O interstitial at the asymmetric 64° (8 -9 1 12)/(3 2 -5 -18) grain boundary in hcp Ru (ML-potential energy ranking 12 of 159 (1 = lowest energy), solute loading 0.8 atoms per nm²) was studied in RPBE (remark: not checked against measurements; the solute changed the boundary's structure), where its segregation energy from its most stable site in bulk Ru (negative if bound) equals -1.93 eV.